First-principles data

monoclinic ZrO₂, Sc_Zr-V_O pair, charge 0, spin 1/2, on the O site with 3 Zr at a mean 2.09 Å, about C1 symmetry, nucleus: Zr with 7 O at 2.06 to 2.27 Å, 3.4 Å from the atom with the most spin
functional: HSE06
net spin on the atom (in its Voronoi cell): 0.007 electrons
net s spin on the atom (in its PAW sphere): 0.002 electrons
net d spin on the atom (in its PAW sphere): 0.005 electrons

monoclinic HfO₂, C_O-Sc_Hf pair, charge +2, spin 1/2, on the O site with 3 Hf at a mean 2.08 Å, about C1 symmetry, nucleus: Hf with 6 O at 2.03 to 2.29 Å and 1 C at 2.44 Å, 2.44 Å from the atom with the most spin
functional: DD-PBE0 on HSE06 geometries
net spin on the atom (in its Voronoi cell): 0.052 electrons

4H-SiC (space group P6₃mc), defect pair of B replacing C and vanadium replacing Si, 4H polytype, charge -1, spin 1/2, on the quasi-cubic site of C and the quasi-cubic site of Si, about Cs symmetry, nucleus: Si with 4 C at 1.86 to 1.89 Å, 3.11 Å from the atom with the most spin, mean of 2 alike
functional: DD-PBE0 on HSE06 geometries
remark: a mean over unlike nuclei or directions; sensitive to the k-mesh
net spin on the atom (in its Voronoi cell): 0.009 electrons

diamond cubic Si, defect pair of a substitutional Au dopant and interstitial vanadium, charge +1, spin 1/2, about C2v symmetry, nucleus: Au with 4 Si at 2.40 to 2.46 Å and 1 V at 2.75 Å, part of the defect, 2.75 Å from the atom with the most spin
functional: PBEsol on HSE06 geometries
remark: the ground state is unsure; may be spin-contaminated
net spin on the atom (in its Voronoi cell): -0.107 electrons

cubic GaP, Hf_Ga defect, charge -1, spin 1, about C3v symmetry, nucleus: P with 4 Ga at 2.35 to 2.36 Å, 5.98 Å from the atom with the most spin, mean of 6 alike
functional: PBEsol on HSE06 geometries
net spin on the atom (in its Voronoi cell): 0.011 electrons